{"compound": "Cd₄ZnSeTe₄", "space_group": "Cm, No. 8", "system": "neutral missing Te atom (v(Te)) (site 1 of 4), 30-atom cell, from the pure elements", "method": "r2SCAN meta-GGA", "remark": "doubtful: it includes the strain energy of another functional's geometry", "defect formation energy [eV]": 2.62}
{"compound": "Ba₃PtO₄", "space_group": "I4/mmm, No. 139", "system": "neutral missing Ba atom (v(Ba)) (4-fold site), 32-atom cell, from the pure elements", "method": "MACE-MPA-0 (machine-learned potential)", "defect formation energy [eV]": 1.77}